Computed values

Task: estimate the PBEsol result for a two-dimensional structure of W₂MoS₄Se₂.
Answer: calculated largest gap near EF 1.767 eV and calculated occupied-unoccupied gap 1.767 eV

Q: What does PBE give for YSeH (112̄0) (No. 187) (thickness t = 5.7 Å) (remark: doubtful: it includes the strain energy of another functional's geometry)?
A: The specific surface energy is 1.11 J m-2.